Simulation summary

Within evGW0@r2SCAN, orthorhombic F$_{6}$Mo (-0.75% uniaxial strain along [001]) is found to have a theoretical smallest direct gap of 8.186 eV.
Within GGA-PBEsol, CoPt5Cu4 in P4/mmm is found to have a density of states within about 0.2 eV of the Fermi level of 0.890 states/eV per atom, a spin polarisation near the Fermi level of -19.30 %, a shear modulus (Hill average) of 82.91 GPa, a Young's modulus (Hill average) of 222.2 GPa, an elastic constant C11 of 380.1 GPa and an elastic constant C12 of 140.1 GPa.
Ir2CoAl3 in P4/mmm was studied in GGA-PBEsol, where its net magnetic moment equals 0.04 μB per atom.
Within GGA-PBEsol, CoFe$_{2}$Mn$_{3}$ in P2/m is found to have a net magnetic moment of 0.00 μB per atom.
BIn$_{4}$P$_{5}$ in R3m was studied in PET-OMAD-S (machine-learned potential), where its volume equals 22.6 Å³ per atom.
CsCl-type InYb was studied in r²SCAN, where its density equals 8.913 g/cm³.
Within DFT-LDA, NbSe$_{4}$W in Cm is found to have a density of states within about 0.2 eV of the Fermi level of 0.505 states/eV per atom.
Ta2O5 in Cmmm (started as P2/m) was studied in GGA-PBEsol (remark: without LO-TO splitting), where its highest zone-center phonon frequency equals 855 cm⁻¹.
Within r²SCAN, Ag$_{5}$Al$_{4}$ in Immm (-1.2% biaxial strain in the (010) plane) is found to have a density of states within about 0.2 eV of the Fermi level of 0.321 states/eV per atom, an energy relative to the unstrained cell of 0.410 meV/atom and a mean in-plane stress, positive in tension of -0.395 GPa.
Within r²SCAN, V2WMo2 in R-3m is found to have a formation energy of -0.12 eV per atom.
Al$_{3}$InRh$_{4}$ in P4/mmm (-2% biaxial strain in the (001) plane) was studied in PET-OMAD-S (machine-learned potential), where its energy relative to the unstrained cell equals 4.661 meV/atom and its mean in-plane stress, positive in tension equals -2.449 GPa.
Within GGA-PBEsol, palmierite-type O$_{8}$Sr$_{3}$V$_{2}$ (+1.5% uniaxial strain along [1-100], other dimensions held) (remark: doubtful) is found to have a mean electron effective mass of 1.99 electron masses.
Ag$_{2}$PdSn$_{4}$ in C2/m was studied in optB88-vdW, where its theoretical band gap equals 0.00 eV.
Within vdW-DF2, Al$_{2}$AsGaN$_{2}$ in P3m1 is found to have a volume of 15.1 Å³ per atom.
Ca2MnSbO6 in C2/m was studied in PET-OMat-S+D3(BJ) (machine-learned potential) (remark: not the ground state), where its bulk modulus equals 137 GPa.
Se$_{2}$Ti in P6$_{3}$/mmc was studied in HSE06+D3(BJ) (remark: doubtful: it includes the strain energy of another functional's geometry), where its energy relative to the octahedral (1T) structure equals 129.9 meV/atom.
Within PET-OMat-S (machine-learned potential), C$_{2}$Hf$_{3}$S$_{2}$Zr in P3m1 is found to have a volume of 15.1 Å³ per atom.
Within r²SCAN, Co$_{2}$MnRu$_{3}$ in Amm2 is found to have a density of states within about 0.2 eV of the Fermi level of 1.090 states/eV per atom.
V2CrMo in P4/mmm (on the lattice of V2CrMn) was studied in rSCAN, where its density of states within about 0.2 eV of the Fermi level equals 0.639 states/eV per atom, its mean Fermi velocity equals 6.465 10⁵ m/s and its largest spin moment on one atom equals 0.000 μB.
Sn$_{2}$Te$_{6}$Ti in R$\bar{3}$ (R3 order with 67% unlike pairs) was studied in rev-vdW-DF2 (remark: doubtful: it relaxed to a cell whose proportions differ from the given one's by over 8%), where its volume equals 30.4 Å³ per atom.
Within r²SCAN, Al$_{5}$Co$_{2}$CuNi$_{2}$ in Amm2 (remark: doubtful: it includes the strain energy of another functional's geometry) is found to have a formation energy of -0.53 eV per atom.
Within r²SCAN, HgSe$_{5}$Sn$_{4}$ in I4/mmm (on the lattice of Pb4HgSe5) is found to have a mean distance to the nearest neighbour of 2.978 Å and a mean distance from the Sn site to its 6 nearest neighbours of 3.055 Å.
Within mTASK, a 2D form of MoS$_{3}$SeW (-1% uniaxial strain in its plane, at right angles to a shortest lattice vector) is found to have a mean electron effective mass of 0.38 electron masses.
Within DFT-LDA, Ba2SrTi3O9 in Amm2 is found to have a theoretical band gap of 2.00 eV.